Calculated properties

| formula | space group | system | method | result |
|---|---|---|---|---|
| Sr2CoIn2O6 | C2/m | - | PBEsol+DMFT | maximum dynamically screened moment of a d shell in the paramagnetic state 2.846 μB; maximum short-time (τ = 0) d-shell moment 2.877 μB |
| CuNiCo<sub>4</sub> | P-6 | - | PBEsol+DMFT | maximum dynamically screened moment of a d shell in the paramagnetic state 0.998 μB; maximum short-time (τ = 0) d-shell moment 1.653 μB; quasiparticle mass renormalisation 2.485 |
| NbS<sub>2</sub>H | R3m | - | PBEsol+DMFT | maximum dynamically screened moment of a d shell in the paramagnetic state 0.064 μB; maximum short-time (τ = 0) d-shell moment 1.643 μB |
| Mo<sub>3</sub>Ti<sub>4</sub> | Cm | +1% biaxial strain parallel to (010) | PBEsol+DMFT | maximum dynamically screened moment of a d shell in the paramagnetic state 0.175 μB; maximum short-time (τ = 0) d-shell moment 1.757 μB; quasiparticle mass renormalisation 1.161 |
| Ni<sub>2</sub>AgCr | F222 | - | PBEsol+DMFT | maximum dynamically screened moment of a d shell in the paramagnetic state 3.809 μB; maximum short-time (τ = 0) d-shell moment 3.994 μB |
| PtCr<sub>2</sub>WC | P4/mmm | under biaxial strain of +1% in the (001) plane, other dimensions fixed | PBEsol+DMFT | maximum dynamically screened moment of a d shell in the paramagnetic state 0.932 μB; maximum short-time (τ = 0) d-shell moment 2.231 μB; quasiparticle mass renormalisation 1.789 |
| molybdenum oxide dibromide | C2/m | +2.4% biaxial strain parallel to (100) | PBEsol+DMFT | maximum dynamically screened moment of a d shell in the paramagnetic state 0.300 μB; maximum short-time (τ = 0) d-shell moment 1.735 μB; quasiparticle mass renormalisation 1.321 |
| Ga<sub>3</sub>FeSc<sub>3</sub>Ge<sub>2</sub> | P-62m | - | PBEsol+DMFT | maximum dynamically screened moment of a d shell in the paramagnetic state 0.361 μB; maximum short-time (τ = 0) d-shell moment 1.757 μB; quasiparticle mass renormalisation 1.171 |